DFT results

Q: What does r2SCAN+rVV10 give for the etch step (*C)3Si• + Br2(g) → (*C)3SiBr + Br(g) (the dangling bond taking Br from Br2) on 4H-SiC(0001), with one H on each top Si atom (0.98 nm² cell) (remark: not checked against measurements; on the hexagonally stacked one of this polytype's two terraces; without the halogen atom's spin-orbit coupling)?
A: The net energy change from isolated reactants to isolated products is -1.95 eV and the energy of reaction from infinitely separated reactants to surface-bound products prior to desorption is -2.30 eV.

Task: estimate the r²SCAN result for an In atom (bonded to 6 O; 2.92 Å from the defect) at interstitial H (charge -1; as a hydroxyl; nearest metals In at 2.5 Å, In at 2.6 Å, In at 2.7 Å, In at 2.8 Å and In at 2.9 Å) in amorphous In2O3 (remark: such values missed their lab check, which had only other elements; a learned potential made the glass; it may ionize in a larger cell; metals trap two of the electrons, and in HSE06 such forms are almost never as stable as charge +1; includes a lasting rearrangement of the glass).
Answer: ¹¹⁵In NQCC (C_Q) -258 MHz and quadrupolar asymmetry parameter ηQ 0.20

Q: What does r²SCAN give for vacancy-mediated migration of tantalum in purple gold [Fm-3m] (substituting for Al, as a complex with a vacant Al site) (remark: not checked against measurements; activation energies built on it missed their lab check)?
A: The migration energy for three-dimensional diffusion is 1.58 eV and the maximum saddle-point energy of the dopant-moving jumps, with the lowest dopant–vacancy pair as zero is 1.58 eV.

Q: What does optB88-vdW//rev-vdW-DF2 give for the elementary step Ru(acac)3* → Ru(CH3C(O)CHC(CH2)O)(acac)2* + H* on Ru(0001) with 15.7 Zn nm⁻² preadsorbed (1.59 nm² cell, acac: acetylacetonate) (remark: the same calculation in rev-vdW-DF2 missed its lab check on clean surfaces' barriers)?
A: The activation energy from the adsorbed reactant is 1.43 eV and the ETS relative to the gas-phase reactant is 0.67 eV.